Calculations on a (001) slab of Au2Cu3 (No. 71) (14.6 Å film) with HSE06 yield a theoretical band gap of 0.00 eV.
With HSE06, we obtain for CdZn2STeSe (No. 24) a theoretical band gap of 1.06 eV.
Calculations on a (100) slab of BaNiSi (No. 129) (6.0 Å film) with PBEsol+DMFT yield a theoretical band gap of 0.00 eV.
With LDA, we obtain for a (11-20) slab of KNaTeBr6 (No. 149) (14.7 Å film) a theoretical band gap of 0.94 eV.
Calculations on a film, in (100) orientation, of YTe2 (about 11 Å thick, with Se for the outermost Te) with HSEsol yield a theoretical band gap of 0.00 eV.
Calculations on a (110) slab of Ti2Pd2GaBi (No. 122) (6.5 Å film) with HSE06 (remark: doubtful: the run may have ended in a false, metastable or unconverged electronic or spin state) yield a theoretical band gap of 0.00 eV.
With BEEF-vdW, we obtain for Li4MgZnCd2As4 (No. 121) a theoretical band gap of 0.47 eV.
With HISS, we obtain for NaAgIn2Te4 (I-42m) a theoretical band gap of 1.34 eV.
Calculations on Ti3Si2 (No. 127) with HSE06 yield a theoretical band gap of 0.00 eV.
With r²SCAN, we obtain for a film, in (11-20) orientation, of BaPdP (about 8 Å thick (on the ordered crystal's own axes), with La for the outermost Ba) a theoretical band gap of 0.00 eV.
Calculations on a (100) slab of CuGaAl (No. 129) (22.4 Å film) with PBEsol yield a theoretical band gap of 0.00 eV.
With r²SCAN, we obtain for a (10-10) slab of Zr3Co2PtAl3 (No. 189) (12.0 Å film) a theoretical band gap of 0.00 eV.
Calculations on a (100) slab of KAg2VO4 (No. 121) (8.7 Å film) with HISS yield a theoretical band gap of 3.33 eV.
Calculations on SrTiNiAs2 (No. 119) with SCAN+rVV10 yield a theoretical band gap of 0.00 eV.
With HSEsol, we obtain for a (10-10) slab of FeCo3Ni8 (No. 162) (7.4 Å film) a theoretical band gap of 0.00 eV.
Calculations on a (100) slab of CuMnBiSe3 (No. 11) (15.1 Å film) with HISS (remark: not the ground state) yield a theoretical band gap of 0.93 eV.
With HSE06, we obtain for a (100) slab of LuBiO3 (No. 62) (12.2 Å film) a theoretical band gap of 3.35 eV.
Calculations on a film, in (110) orientation, of ScPt2In (about 7 Å thick, with Sn for the outermost In) with v2-sregTM yield a theoretical band gap of 0.00 eV.
Calculations on a (001) slab of LiPoO2Br (No. 11) (14.4 Å film) with HSE06 yield a theoretical band gap of 2.85 eV.
Calculations on a (010) slab of NaCNS (No. 62) (10.0 Å film) with r²SCAN+D3(BJ) yield a theoretical band gap of 4.69 eV.
Calculations on La2I5 (No. 11) with HSE06 yield a theoretical band gap of 0.00 eV.
Calculations on a (001) slab of ZrTaN3 (No. 62) (12.0 Å film) with HSE06 yield a theoretical band gap of 1.05 eV.
With HSE06, we obtain for the (10-10) surface of Zr6PdSe2 (P-62m) (19.3 Å film) a theoretical band gap of 0.00 eV.
With HSE06, we obtain for BaCaGe (No. 62) a theoretical band gap of 0.69 eV.